{"compound": "δ-Ni2Al3", "space_group": "P-3m1", "system": "(0001) surface, ending in Al over Ni", "method": "r2SCAN meta-GGA", "scalar surface stress ½ Tr f (positive if tensile) [N/m]": 2.4}